Calculated properties

- CsCoC₄O₄ (#82), N_O, 1 of 16 replaced: r2SCAN meta-GGA total spin magnetic moment of the cell 1 Bohr magnetons, max. atomic spin moment ms 0.745 Bohr magnetons